Crystal & Symmetry & Method & STH binding energy [eV] & Depth of the in-gap state of the self-trapped hole [eV] \\
\hline
CaBiMgTaO6 & P21 & r²SCAN & 0.66 & 1.53 \\